DFT results

[GGA-PBEsol] cubic Sr3MgSe4 (#221): polycrystalline transverse sound velocity = 2.587 km/s, Debye temperature from elastic wave velocities = 281.5 K
[LDA] tetragonal Nb3Au2 (#139): DOS near EF (about ±0.2 eV) = 0.686 states/eV per atom